Simulation summary

We ran DFT (r2SCAN) on a neutral missing nickel atom (next to 8 Ni and 4 Zn) in RuNi₆Zn [P4/mmm, #123] (cell size N_atoms = 32) and found that its DOS near E_F (about ±0.4 eV) is 1.312 states/eV per atom. We ran r2SCAN-L on a cadmium substitutional on nickel in NiCr₂S₄ [I4₁/amd, #141] (1/4 substitution) (remark: doubtful) and found that its DOS near E_F (about ±0.4 eV) is 0.411 states/eV per atom, its near-E_F spin polarization is 79.60 %, its net spin magnetization integrated over the cell is 18.12 μB and its largest local magnetic moment (spin contribution) is 2.738 μB. When Hf2IrAl3 [P63/mmc] is calculated with DFT (r2SCAN), the DOS near E_F (about ±0.4 eV) is 0.747 states/eV per atom. We ran DFT (PBEsol) on Lu3Pd4 [R-3] and found that its DOS near E_F (about ±0.4 eV) is 0.469 states/eV per atom. We ran DFT (LDA) on Pb₆S₅ [C2/m, #12] and found that its DOS near E_F (about ±0.4 eV) is 0.213 states/eV per atom. We ran hybrid DFT (HSE06) on a zirconium substitutional on tantalum (site 2 of 4) in Ta₄Nb₄AsP₇ [Cm, #8] (1/8 substitution) and found that its DOS near E_F (about ±0.4 eV) is 0.186 states/eV per atom. We ran DFT (PBEsol) on Mn3Ir2Pt10Ga [P4mm] (middle pair) and found that its DOS near E_F (about ±0.4 eV) is 0.796 states/eV per atom, its near-E_F spin polarization is 36.46 %, its net spin magnetization integrated over the cell is 11.29 μB, its largest local magnetic moment (spin contribution) is 3.716 μB and its energy of the pair relative to the two isolated defects is 0.106 eV. When a neutral tantalum antisite on the molybdenum site (next to 4 Mo and 4 Ta) in TaNbMo₂ [Pmmm, #47] (cell size N_atoms = 32) is calculated with AM05, the DOS near E_F (about ±0.4 eV) is 0.748 states/eV per atom. When a nickel substitutional on cobalt in Fe₂CoPt₃ [P4/mmm, #123] (25% Ni doping) is calculated with mTASK, the DOS near E_F (about ±0.4 eV) is 0.621 states/eV per atom, the near-E_F spin polarization is -64.17 %, the net spin magnetization integrated over the cell is 39.02 μB and the largest local magnetic moment (spin contribution) is 3.479 μB. When a neutral Mg vacancy (next to 10 Mg and 2 Y) in Mg14YSn [P-6m2] (32-atom cell) is calculated with hybrid DFT (HSE06), the DOS near E_F (about ±0.4 eV) is 0.442 states/eV per atom. When Lu substituting for Y (7-fold site) in Y4Ir2Pd [R-3m] (1 in 16) is calculated with vdW-DF-C09, the DOS near E_F (about ±0.4 eV) is 0.525 states/eV per atom. When CoNi₇Si₂Ge₂ [Pm, #6] is calculated with optB88-vdW, the DOS near E_F (about ±0.4 eV) is 0.450 states/eV per atom. When MgYbGa4 [P-6m2] is calculated with HSEsol (remark: doubtful), the DOS near E_F (about ±0.4 eV) is 0.162 states/eV per atom. We ran vdW-DF3-opt2 on Cu2CdGeSe2Te2 [Fmm2] and found that its DOS near E_F (about ±0.4 eV) is 0.160 states/eV per atom. We ran DFT (PBEsol) on a gallium substitutional on aluminum (site 5 of 5) in CoNiCu₃Al₅ [P4mm, #99] (1/20 substitution) and found that its DOS near E_F (about ±0.4 eV) is 0.275 states/eV per atom, its near-E_F spin polarization is -5.90 %, its net spin magnetization integrated over the cell is 2.007 μB and its largest local magnetic moment (spin contribution) is 0.513 μB. When P substituting for N (site 2 of 4) in Ga5N4As [R3m] (1 in 16) is calculated with HSE03, the DOS near E_F (about ±0.4 eV) is 0.062 states/eV per atom. When a neutral Ta vacancy (site 1 of 2) in Ta2MoAlN2 [P4/nmm] (48-atom cell) is calculated with DFT (r2SCAN), the DOS near E_F (about ±0.4 eV) is 0.302 states/eV per atom. We ran BEEF-vdW on NiAsS [Pca21] and found that its DOS near E_F (about ±0.4 eV) is 0.547 states/eV per atom. We ran DFT (PBEsol) on a carbon substitutional on nitrogen (site 2 of 7) in HfZr₄Ti₂N₇ [R3m, #160] (4.76% C doping) and found that its DOS near E_F (about ±0.4 eV) is 0.348 states/eV per atom. When Ca₂Cu₄GeAs₃ [P-4m2, #115] is calculated with SCAN+rVV10, the DOS near E_F (about ±0.4 eV) is 0.275 states/eV per atom. We ran DFT (PBEsol) on ZrNbCu2Si4 [P4mm] and found that its DOS near E_F (about ±0.4 eV) is 0.220 states/eV per atom. We ran DFT (PBEsol) on Pt₃Au [P4/mmm, #123] and found that its DOS near E_F (about ±0.4 eV) is 1.220 states/eV per atom. We ran DFT (PBEsol) on a neutral missing tin atom (next to 3 Ge and 1 Sn) in Sn₂Ge₅ [P-1, #2] (cell size N_atoms = 28) and found that its DOS near E_F (about ±0.4 eV) is 0.258 states/eV per atom. We ran DFT (r2SCAN) on Au4InSb3 [Cmmm] and found that its DOS near E_F (about ±0.4 eV) is 0.406 states/eV per atom. We ran DFT (PBEsol) on a neutral missing lanthanum atom in La₂Pd₄Ge₃Si [P-4m2, #115] (cell size N_atoms = 30) and found that its DOS near E_F (about ±0.4 eV) is 0.532 states/eV per atom. We ran HISS on a neutral missing aluminum atom (next to 8 Al and 4 Ti) in TiCrAl₆ [P4/mmm, #123] (cell size N_atoms = 32) and found that its DOS near E_F (about ±0.4 eV) is 0.270 states/eV per atom, its near-E_F spin polarization is -37.71 %, its net spin magnetization integrated over the cell is 14.51 μB and its largest local magnetic moment (spin contribution) is 3.492 μB. We ran rVV10 on a neutral Cu-on-Sb antisite in CaCu2Sb2O4Se2 [I4/mmm] (44-atom cell) (remark: doubtful: it relaxed to a cell whose proportions differ from the given one's by over 8%) and found that its DOS near E_F (about ±0.4 eV) is 0.475 states/eV per atom. When a copper substitutional on zinc in La₂ZnVO₆ [R-3, #148] (1/4 substitution) is calculated with DFT (PBEsol), the DOS near E_F (about ±0.4 eV) is 0.368 states/eV per atom, the near-E_F spin polarization is 85.76 %, the net spin magnetization integrated over the cell is 3 μB and the largest local magnetic moment (spin contribution) is 0.697 μB. We ran hybrid DFT (HSE06) on Si substituting for Sn in IrSn [P-3m1] (1 in 18) and found that its DOS near E_F (about ±0.4 eV) is 0.294 states/eV per atom. We ran WC on L12 titanium trialuminide [Pm-3m, #221] and found that its DOS near E_F (about ±0.4 eV) is 0.574 states/eV per atom. When a tin substitutional on aluminum (site 1 of 5) in InAl₅P₄Sb₂ [P3m1, #156] (1/15 substitution) is calculated with r2SCAN+SOC, the DOS near E_F (about ±0.4 eV) is 0.099 states/eV per atom. When Pt₅Cu₃ [R-3m, #166] is calculated with DFT (PBEsol), the DOS near E_F (about ±0.4 eV) is 0.765 states/eV per atom.